First-principles data

According to SevenNet-l3i5 (machine-learned potential), ScSbO4 [I-4, No. 82] has a lowest optical phonon frequency at Γ (imaginary shown as negative) of 77.08 cm-1.

At the GGA-PBEsol level, SrAl2HfO6 (strontium aluminum hafnium oxide) [R32, No. 155] (remark: doubtful) shows a harmonic average of the effective mass of holes over crystal directions of 1.035 m_e.

According to GGA-PBE, CsCaIBr2 [P4/mmm, No. 123] (remark: doubtful) has a harmonic average of the effective mass of holes over crystal directions of 1.247 m_e.

According to GGA-PBEsol, K2TeOF4 [Cmcm, No. 63] has an electron effective mass of 1.46 m_e.